Computed values

With r2SCAN meta-GGA, we obtain for η-Ti3NiAl2N a lattice vibrational free energy at 50 K of 56 meV atom⁻¹, a lattice vibrational free energy at 100 K of 55 meV atom⁻¹, a lattice vibrational free energy at 200 K of 47 meV atom⁻¹, a lattice vibrational free energy at 298 K of 30 meV atom⁻¹, a lattice vibrational free energy at 600 K of -60 meV atom⁻¹ and a lattice vibrational free energy at 1000 K of -236 meV atom⁻¹. Calculations on the lithium barium manganese oxide LiBaMnO3 in Cmcm, no. 63 with r²SCAN+U yield a lattice vibrational free energy at 50 K of 57 meV atom⁻¹, a lattice vibrational free energy at 100 K of 55 meV atom⁻¹, a lattice vibrational free energy at 200 K of 44 meV atom⁻¹, a lattice vibrational free energy at 298 K of 25 meV atom⁻¹, a lattice vibrational free energy at 600 K of -72 meV atom⁻¹ and a lattice vibrational free energy at 1000 K of -258 meV atom⁻¹.